HSE06+BSE predicts that CsNa2LaBr6 [R3] (remark: doubtful) has a binding energy of the lowest zero-momentum exciton of 1.706 eV, a lowest bright exciton energy of 3.923 eV and a BSE refractive index at 589 nm of 1.883.
r2SCAN+D3(BJ) gives CaS3 [P-421m] an εs of 18.
DFT-PBEsol predicts that TiPtAg [P4/nmm] has an E_f of -0.5 eV per atom.
DFT (r2SCAN) gives Mo8Pd [I4/mmm] a N(E) within ~0.2 eV of EF of 0.894 states/eV per atom.